{"compound": "ferroelectric orthorhombic hafnium dioxide", "system": "nearest-neighbor F_O–Sc_Hf pair", "method": "r²SCAN", "minimum computed energy of the pair at 3.26 Å relative to the pair at its shortest separation (total charge 0) [eV]": 0.34, "minimum computed energy of the pair at 3.52 Å relative to the pair at its shortest separation (total charge 0) [eV]": 0.32, "minimum computed energy of the pair at 4.02 Å relative to the pair at its shortest separation (total charge 0) [eV]": 0.34, "minimum computed energy of the pair at 4.34 Å relative to the pair at its shortest separation (total charge 0) [eV]": 0.32, "minimum computed energy of the pair at 4.46 Å relative to the pair at its shortest separation (total charge 0) [eV]": 0.32, "minimum computed energy of the pair at 4.75 Å relative to the pair at its shortest separation (total charge 0) [eV]": 0.35}